1. CoSn4 (P4/mmm): r2SCAN meta-GGA main component Vzz of the EFG tensor at Co 1.06 ×10²¹ V/m², ηQ(Co) 0.00, absolute value of eQV_zz/h at the cobalt nucleus 10.8 MHz, highest-frequency Co NQR line 2.31 MHz, main component Vzz of the EFG tensor at Sn 11.7 ×10²¹ V/m², ηQ(Sn) 0.63
2. LiInSiO4 olivine: r2SCAN meta-GGA convex hull distance ΔE_hull 0.0 meV/atom, atomization energy per atom 5.36 eV atom⁻¹, mass density 4.60 g/cm3
3. C13H20BrNO4 (P-1): r2SCAN+rVV10 ΔE(VB1–VB2) 0.07 eV
4. C9H10BrNO4S (P-1): r2SCAN+rVV10 single-crystal elastic constant C44 6.5 GPa, single-crystal elastic constant C55 8.5 GPa, single-crystal elastic constant C66 7.7 GPa, single-crystal elastic constant C14 -1.2 GPa, single-crystal elastic constant C15 1.4 GPa, single-crystal elastic constant C16 2.2 GPa
5. VMo2Te6 (No. 12): r2SCAN+rVV10 density of states at the Fermi energy including spin-orbit interaction 0.37 per eV per atom
6. Pd5Pt4Zn4 (No. 87): r2SCAN meta-GGA formation energy from the elements -0.41 eV atom⁻¹
7. C7H10BrNO4S (No. 2): r2SCAN+rVV10 CBM effective mass 4.00 mₑ
8. Rb2CeBr4F2 (C2/m): r2SCAN+rVV10 hole effective mass along a direction 22° from [101] 0.76 mₑ, hole effective mass along a direction 17° from [10−1] 7.4 mₑ, hole effective mass along b 9.3 mₑ